[DFT-HSE06] alpha-gallium mononitride, tantalum-for-gallium substitution (TaGa), charge +1, spin 1/2, about Cs symmetry, nucleus: Ga with 4 N at 1.93 to 1.97 Å, 3.19 Å from the atom with the most spin: ⁶⁹Ga quadrupolar coupling constant C_Q = 11.8 MHz, asymmetry parameter η = 0.88, atomic spin population (Voronoi partitioning) = 0.013 electrons, net s-electron spin within the atom's projector augmented-wave sphere = 0.009 electrons, p-projected spin magnetization within the atom's PAW sphere = 0.006 electrons, atomic d spin population ρ_d (PAW sphere) = 0.002 electrons